DFT results

* W2Mo2Te5SSe2 [Cm], P substituting for Te (site 4 of 5), 1 in 10: DFT (PBE) (remark: doubtful: it includes the strain energy of another functional's geometry) substitutional energy 0.03 eV
* Al₅BN₄P₂ [P3m1], S incorporated on the P sublattice (3-fold site), substituted fraction x = 1/8: SevenNet-0 (machine-learned potential) substitutional energy -0.01 eV
* CdMgO₄Zn₂ [Pm], Li incorporated on the Zn sublattice (site 2 of 2), substituted fraction x = 1/8: DFT (PBE) theoretical max. energy gap near EF 1.085 eV, theoretical energy separation between the highest filled and lowest empty states 0.000 eV
* phenacite-type Ge₃N₄(0001) surface, film 6.2 angstroms in thickness: DFT (LDA) CBM depth below vacuum 5.12 eV
* H-BLaO₃ [P2₁/m], N incorporated on the O sublattice (site 1 of 2), substituted fraction x = 1/18: RPBE (remark: doubtful: it includes the strain energy of another functional's geometry) substitutional energy 4.88 eV
* NbS₂Se₂Sn [Pm], atomically thin sheet, 3-layer: rev-vdW-DF2 theoretical band-gap energy 0.00 eV
* Ga2TeSe, neutral Ga-on-Se antisite in a sheet, 36-atom cell: PBE+D3(BJ) theoretical max. energy gap near EF 0.717 eV, theoretical energy separation between the highest filled and lowest empty states 0.000 eV
* HfO₈Si₂Zr [Pm], neutral vacant Si site (site 2 of 2), 24-site supercell, all Δμ = 0 relative to the elemental phases: MACE-MPA-0+D3(BJ) (machine-learned potential) formation energy E_f 12.94 eV
* GeOS₃Si [P1]: PBE+D3(BJ) (remark: doubtful: it includes the strain energy of another functional's geometry) E_form -0.92 eV per atom
* PbSe₂Sn [R3̄m]: DFT (PBE) V/N 28.9 Å³/atom
* InGaSe2 [P63mc]: PBE+D3(BJ) average electron effective mass 0.08 mₑ
* GeSb2Te4 [R3m], sheet, 1 layer: rev-vdW-DF2 (remark: doubtful) ionization potential 4.76 eV
* S₂Sn(001) surface [Fd3̄m], film 10.6 angstroms in thickness: PET-OMat-S+D3(BJ) (machine-learned potential) surface energy σ 0.53 J/m²
* tetragonal SiS2 [I-42d], (110) surface, 7.6 Å film: PBE+D3 ionization potential 6.75 eV
* Si₂Ti, (010)-oriented slab, roughly 8 angstroms thick: AM05 DOS within ~0.2 eV of EF 0.525 states/eV per atom
* Al₄AuCu(110) surface [Cmme], film 11.0 angstroms in thickness: DFT (LDA) work function φ 4.57 eV
* Ba3TiMoO8 [R3m], neutral Ba vacancy (6-fold site), 26-atom cell: DFT (PBEsol) net magnetic moment of the simulation cell (spin only) 2 μ_B, maximum site-projected spin moment 0.478 μ_B
* MnFe2O4 [I41/amd]: PBE+U maximum site-projected spin moment 4.211 μ_B; vs experiment: MnFe2O4 (spinel, Fd-3m): ordered moment 4.6 μB (for Mn, 4.2 K, tetrahedral A site, neutron diffraction)
* Nb₂O₁₂PbSr₄Ti [P4/mmm]: MACE-MPA-0 (machine-learned potential) frequency of the highest optical mode at Γ in the computed cell 706.2 cm⁻¹
* Ge₂Ta, (0001)-oriented slab, roughly 9 angstroms thick: rSCAN work function φ 4.45 eV
* BrIPb [P3m1], atomically thin sheet, 1 monolayer: HSE06@PBE (remark: doubtful) CBM depth below vacuum 3.83 eV
* O₅Ta₂(010) surface [Cmmm], film 13.0 angstroms in thickness: PW91 (remark: doubtful: it includes the strain energy of another functional's geometry) surface energy σ 0.56 J/m²
* ZnIn3Se3S [Pm-3m]: PET-OMat-S (machine-learned potential) (remark: doubtful: the cell and its end members may not have kept one structure) mixing energy relative to In₄Se₃S and Zn₄Se₃S in the Pm3̄m structure 2.014 meV per atom
* ordered Zr₀.₅Hf₀.₅O₂(001) surface [P2/c], film 10.6 angstroms in thickness: PET-OMat-S+D3(BJ) (machine-learned potential) surface energy σ 1.41 J/m²